First-principles data

[DFT-r2SCAN] perovskite TbScO3: formation energy from the elements = -3.9 eV/atom
[DFT-r2SCAN] Ge3Te4 (Cmmm, orthorhombic): formation energy from the elements = 0.0 eV/atom
[DFT-r2SCAN] ScNbRu2 (Fm-3m, cubic): formation energy from the elements = -0.6 eV/atom
[DFT-r2SCAN] Ba3Au2Sn3 (Cmcm, orthorhombic): formation energy from the elements = -0.8 eV/atom